Rh2Ni3 [Immm, #71] was studied in HSE06 hybrid DFT (remark: doubtful: the cell isn't fully relaxed), where its formation enthalpy equals -0.09 eV per atom.
Co2Sn3Pb [Fmm2, #42] was studied in DFT (PBEsol), where its cell volume per atom equals 18.3 Å^3/atom.
Mn3WV8 [P-4m2, #115] was studied in SevenNet-0 (machine-learned potential), where its compression modulus equals 152 GPa.
Within r²SCAN+D3(BJ)+SOC, WVS2Se2 [P-6m2, #187] (remark: doubtful: the gap is so narrow that the bands may be crossed or inverted) is found to have a theoretical electronic band gap of 0.07 eV.
BaPdO3 [P63mc, #186] was studied in SevenNet-0 (machine-learned potential), where its formation enthalpy equals -1.43 eV per atom.
NaLiH2 [P4/mmm, #123] was studied in HSE06@PBE, where its theoretical electronic band gap equals 4.71 eV.
Zn2SnGePAs3 [P1, #1] was studied in r²SCANh, where its theoretical electronic band gap equals 1.26 eV.
Within r2SCAN meta-GGA, InGa2AlO6 [R-3] (at 5 GPa) is found to have a theoretical minimum direct energy gap of 3.719 eV.
CdCu [P-6m2, #187] was studied in DFT (PBEsol), where its density of states N(E) averaged over approximately EF ± 0.2 eV equals 0.311 states/eV per atom, its mean Fermi speed equals 11.59 10⁵ m/s, its G_Hill equals 32.51 GPa, its Young's modulus E in the Hill approximation equals 88.43 GPa, its C11 equals 129.8 GPa and its C12 equals 90.54 GPa.
Within HSE06 hybrid DFT, TiTaSi2 [P2/m, #10] (same cell size and shape as TiTaAl2) is found to have a theoretical electronic band gap of 0.00 eV.
Sr3As2 [P-3m1, #164] was studied in r²SCAN+D4 (remark: doubtful: it includes the strain energy of another functional's geometry), where its formation enthalpy equals -1.31 eV per atom. Experimentally, Sr3As2 (phase not stated) has a formation enthalpy of -147.3 kcal/mol (298 K).
RbInSbH [P3m1] was studied in SevenNet-0+D3(BJ) (machine-learned potential), where its lowest zone-center optical phonon frequency (negative if imaginary) equals 50.77 1/cm.
Within DSH, Cs2SnCd2Te4 [C2/m, #12] is found to have a theoretical minimum direct energy gap of 2.212 eV.
Within PET-MAD-S 1.6+D3(BJ) (machine-learned potential), Bi2Se2ICl [Cm] is found to have a cell volume per atom of 32.6 Å^3/atom.
Within r²SCAN+rVV10, Hf6CuAg5 [Cmm2, #35] is found to have a formation enthalpy of -0.11 eV per atom.
Within r2SCAN meta-GGA, TmBi2Se4Br [P4/mmm] is found to have a density of states N(E) averaged over approximately EF ± 0.2 eV of 0.861 states/eV per atom, a DOS spin polarization near EF of -76.41 % and a maximum local spin moment of 1.618 Bohr magnetons.